Simulation summary

Formula; Space group; Method; Result; observed
La6Mg5Be7P6N24; P1; HSE06 hybrid DFT; "calculated smallest valence-to-conduction band separation at the same k-point 3.87 eV; bandgap calculated with spin–orbit coupling (SOC) 3.86 eV; density 4.74 g/cm³; formation energy ΔE_cp relative to the most competing phases 26 meV/atom"; -
Mo1 N4 Si2; P6₃/mmc; HSE06 hybrid DFT; "calculated smallest valence-to-conduction band separation at the same k-point 2.59 eV; bandgap calculated with spin–orbit coupling (SOC) 2.25 eV"; Mo1 N4 Si2 (P-6m2): band gap = 1.94 eV (film, 2D layer grown by CVD)
As1 Nb1 O5; Pna2₁; r2SCAN meta-GGA; calculated smallest valence-to-conduction band separation at the same k-point 3.40 eV; -
LiAc2AgO4; P21; HSE06 hybrid DFT; "calculated smallest valence-to-conduction band separation at the same k-point 3.33 eV; bandgap calculated with spin–orbit coupling (SOC) 3.06 eV"; -